Simulation summary

[r2SCAN meta-GGA] Mg2Cd3Te5 in R3m, -1% uniaxial strain along [0001]: conduction-band effective mass = 0.13 m_e
[MACE-MPA-0 (machine-learned potential)] AgIn in Pm-3m: stiffness matrix element C11 = 44.81 GPa, stiffness matrix element C12 = 50.60 GPa, stiffness matrix element C44 = 8.54 GPa
[LDA (VWN)] Ti2CS2 in I4/mmm: calculated band gap = 0.00 eV
[DFT (PBEsol)] GeSiO4 in P321, P321 order with 62% unlike pairs: heat of formation = -2.25 eV atom⁻¹